At the r2SCAN+D3(BJ) level, orthorhombic digallium pentatelluride in Cmc2_1 shows a formation energy of -0.28 eV/atom.

According to HSE, the monoclinic TiAg2Cu3Al4 (010) surface in Cm (film thickness 6.2 Å) has a work function of 4.20 eV.

According to r²SCAN, the tetragonal Ca2RhN2 (001) surface in I4/mmm (film thickness 18.4 Å) has a density of states within about 0.2 eV of the Fermi level of 0.699 states/eV per atom.

At the HSE level, the tetragonal Cd2SeTe (110) surface in I-42d (film thickness 4.4 Å) shows a mean distance to the nearest neighbour of 2.633 Å, a distance between the film's outermost nuclei of 2.975 Å and a shortest distance between two atoms of 2.583 Å.

According to SCAN+rVV10, Ca3SnSe4 in P4/mmm (remark: doubtful: it includes the strain energy of another functional's geometry) has a formation energy of -1.81 eV/atom.

At the GGA-PBEsol level, Zn-site In in stannite-type copper zinc silicon sulfide (site fraction 1/4) (remark: doubtful) shows a net spin moment of the cell of 0.108 μB and a largest spin moment on one atom of 0.025 μB.

At the r²SCAN level, Mo-site vanadium in A15 Mo3Ge (site fraction 1/24) shows a density of states within about 0.4 eV of the Fermi level of 0.485 states/eV per atom.

At the r2SCAN+rVV10+SOC level, Mg substituting for Al (next to 4 As) in Ga5Al2As6Sb in R3m (1 in 6) (remark: doubtful: it includes the strain energy of another functional's geometry) shows a substitution energy of 0.57 eV.

According to r²SCAN, the orthorhombic BaY2NiO5 (100) surface in Immm (film thickness 7.5 Å) (remark: not the ground state; doubtful: two programs disagree under PBEsol) has a net magnetic moment of 0.22 μB/atom.

At the HSE06+D3(BJ) level, Hf3TaS2TeSe5 in Pm shows a formation energy of -1.35 eV/atom.

According to r2SCAN+D3(BJ), tetragonal bismuth oxytelluride in I4/mmm has a theoretical gap between filled and empty levels of 0.175 eV.

At the HSE12s level, the monoclinic Sc2Co2Si (010) surface in C2/c (film thickness 10.0 Å) shows a theoretical band gap of 0.00 eV.